DFT results

NbTe (P-6m2) by r2SCAN -> mean atomic volume 21.7 A^3/atom
rhombohedral niobium disulfide (R-3m), biaxial ε∥ = -0.5%, (0001) plane by rVV10 -> mean atomic volume 20.2 A^3/atom
LiAlC (F-43m) by r2SCAN -> mean atomic volume 9.8 A^3/atom
monoclinic Mg3Te2S (Cm) by PET-OMAD-S+D3(BJ) (machine-learned potential) -> mean atomic volume 27.2 A^3/atom
orthorhombic aluminum niobate (Pnc2) by TM -> mean atomic volume 10.1 A^3/atom
monoclinic InSeO3F (P21/m) by r²SCAN+rVV10 -> mean atomic volume 14.8 A^3/atom
hexagonal InNb4C2Se (P-6m2) by PBEsol -> mean atomic volume 14.9 A^3/atom
hexagonal Ga2Au3Ba (P6/mmm) by HSE06 -> mean atomic volume 21.8 A^3/atom
tetragonal Al2AgZr (P4/mmm) by HSE06 -> mean atomic volume 17.7 A^3/atom
TiPdSi2 (Pmn21) by PET-OMat-S (machine-learned potential) -> mean atomic volume 14.5 A^3/atom
orthorhombic In2CrSbO8 (Cmmm) by r2SCAN -> mean atomic volume 11.7 A^3/atom
orthorhombic Sc2Se2Te (Immm) by LDA -> mean atomic volume 24.9 A^3/atom
monoclinic YLi3As2 (C2/m) by WC -> mean atomic volume 17.3 A^3/atom
orthorhombic Ru2MoTi (Cmcm) by HISS -> mean atomic volume 14.2 A^3/atom
orthorhombic Sn2Si5C (Cmm2) by LDA -> mean atomic volume 19.6 A^3/atom
trigonal PtSnTiSe6 (P312), P = 6 GPa by rVV10 -> mean atomic volume 21.8 A^3/atom
orthorhombic Al2Ga2As3Sb (Cmm2) by vdW-DF3-opt2 -> mean atomic volume 24.5 A^3/atom
CdInGaSe2Te2 (C2), at 3 GPa by PBEsol -> mean atomic volume 27.9 A^3/atom
tetragonal GaAg2SrSi (I4mm) by r²SCAN-L -> mean atomic volume 21.2 A^3/atom
CdB2O4 (Cccm) by r²SCAN+D3(BJ)-ATM -> mean atomic volume 9.3 A^3/atom
tetragonal Au3Ti2 (P4/nmm) by BEEF-vdW -> mean atomic volume 17.5 A^3/atom
monoclinic Sn2Si3Ge3 (Cm) by PET-OMat-S (machine-learned potential) -> mean atomic volume 25.1 A^3/atom
orthorhombic Al2CaSe3S (Ccc2) by r2SCAN -> mean atomic volume 24.6 A^3/atom
rhombohedral tetraarsenic triselenide (R-3m), uniaxially strained by -0.75% along [1-100] by rev-vdW-DF2 -> mean atomic volume 22.7 A^3/atom
tetragonal Co2YGe2 (I4/mmm) by MACE-MPA-0 (machine-learned potential) -> mean atomic volume 16.0 A^3/atom
trigonal Ti4S5Te3 (P3m1), uniaxially strained by +1.2% along [11-20] by LDA -> mean atomic volume 20.7 A^3/atom
rhombohedral AlIn4PAs4 (R3m) by HSE06 -> mean atomic volume 26.8 A^3/atom
rhombohedral AlPtSr2 (R3m), uniaxially strained by -2% along [11-20] by BEEF-vdW -> mean atomic volume 34.4 A^3/atom
monoclinic ZnLiNaSe2 (Cm) by optB88-vdW -> mean atomic volume 21.5 A^3/atom
monoclinic GaNi4Nb (C2/m), biaxial ε∥ = -1%, (010) plane by SevenNet-0 (machine-learned potential) -> mean atomic volume 12.4 A^3/atom
CoIrF6 (R-3), at 3 GPa by PBEsol -> mean atomic volume 11.5 A^3/atom
tetragonal In2B2P3As (P-4m2) by r2SCAN -> mean atomic volume 18.4 A^3/atom